Simulation summary

| crystal | symmetry | method | result |
|---|---|---|---|
| Ca6AuN3Br2 | P-3m1 | r2SCAN | bromine electric field gradient (V_zz) 10.3 ×10²¹ V/m²; η of the EFG at Br 0.00; Br quadrupolar coupling constant C_Q (absolute value) 77.2 MHz; highest pure quadrupole resonance frequency of bromine 38.6 MHz |
| NaZnAsO4 (sodium zinc arsenate) | P6_3 | r2SCAN | zinc electric field gradient (V_zz) 2.24 ×10²¹ V/m²; η of the EFG at Zn 0.46; Zn quadrupolar coupling constant C_Q (absolute value) 6.60 MHz; highest pure quadrupole resonance frequency of zinc 1.91 MHz; arsenic electric field gradient (V_zz) -1.26 ×10²¹ V/m²; η of the EFG at As 0.77 |
| YCrTiO6 | Cc | r2SCAN+U | yttrium electric field gradient (V_zz) 3.88 ×10²¹ V/m²; η of the EFG at Y 0.95; chromium electric field gradient (V_zz) 9.23 ×10²¹ V/m²; η of the EFG at Cr 0.12; Cr quadrupolar coupling constant C_Q (absolute value) 33.5 MHz; highest pure quadrupole resonance frequency of chromium 16.8 MHz |
| Sr2Zn3Al2 | C2/m | r2SCAN | strontium electric field gradient (V_zz) 6.00 ×10²¹ V/m²; η of the EFG at Sr 0.32; Sr quadrupolar coupling constant C_Q (absolute value) 44.3 MHz; highest pure quadrupole resonance frequency of strontium 7.32 MHz; aluminum electric field gradient (V_zz) 1.11 ×10²¹ V/m²; η of the EFG at Al 0.83 |
| La2NiAl6Si4 | R-3m | r2SCAN | lanthanum electric field gradient (V_zz) 0.63 ×10²¹ V/m²; η of the EFG at La 0.00; La quadrupolar coupling constant C_Q (absolute value) 3.13 MHz; highest pure quadrupole resonance frequency of lanthanum 0.671 MHz; nickel electric field gradient (V_zz) 0.03 ×10²¹ V/m² |
| CsBa2NpO5 | Immm | r2SCAN+U | cesium electric field gradient (V_zz) 16.9 ×10²¹ V/m²; η of the EFG at Cs 0.32; Cs quadrupolar coupling constant C_Q (absolute value) 1.40 MHz; highest pure quadrupole resonance frequency of cesium 0.297 MHz; barium electric field gradient (V_zz) 9.30 ×10²¹ V/m²; η of the EFG at Ba 0.56 |
| CsEuSiS4 | P2_12_12_1 | r2SCAN+rVV10 | cesium electric field gradient (V_zz) 6.50 ×10²¹ V/m²; η of the EFG at Cs 0.34; Cs quadrupolar coupling constant C_Q (absolute value) 0.539 MHz; highest pure quadrupole resonance frequency of cesium 0.114 MHz; silicon electric field gradient (V_zz) -0.92 ×10²¹ V/m²; η of the EFG at Si 0.49 |
| Pd5AlSn | P4/mmm | r2SCAN | aluminum electric field gradient (V_zz) -0.37 ×10²¹ V/m²; η of the EFG at Al 0.00; Al quadrupolar coupling constant C_Q (absolute value) 1.32 MHz; highest pure quadrupole resonance frequency of aluminum 0.395 MHz; tin electric field gradient (V_zz) -3.07 ×10²¹ V/m²; η of the EFG at Sn 0.00 |
| Hf4ZnC3 | P6_3/mmc | r2SCAN | zinc electric field gradient (V_zz) -12.9 ×10²¹ V/m²; η of the EFG at Zn 0.00; Zn quadrupolar coupling constant C_Q (absolute value) 37.9 MHz; highest pure quadrupole resonance frequency of zinc 11.4 MHz |
| C9H6O7Sr | P-1 | r2SCAN+rVV10 | strontium electric field gradient (V_zz) 6.31 ×10²¹ V/m²; η of the EFG at Sr 0.17; Sr quadrupolar coupling constant C_Q (absolute value) 46.5 MHz; highest pure quadrupole resonance frequency of strontium 7.74 MHz |
| HfTi5Sn3 | P6_3/mcm | r2SCAN | hafnium electric field gradient (V_zz) 4.73 ×10²¹ V/m²; η of the EFG at Hf 0.00; Hf quadrupolar coupling constant C_Q (absolute value) 385 MHz; highest pure quadrupole resonance frequency of hafnium 82.5 MHz; tin electric field gradient (V_zz) 4.33 ×10²¹ V/m²; η of the EFG at Sn 0.50 |
| MgAg2Ga | P4/mmm | r2SCAN | magnesium electric field gradient (V_zz) -0.35 ×10²¹ V/m²; η of the EFG at Mg 0.00; Mg quadrupolar coupling constant C_Q (absolute value) 1.70 MHz; highest pure quadrupole resonance frequency of magnesium 0.509 MHz; silver electric field gradient (V_zz) 2.46 ×10²¹ V/m²; η of the EFG at Ag 0.62 |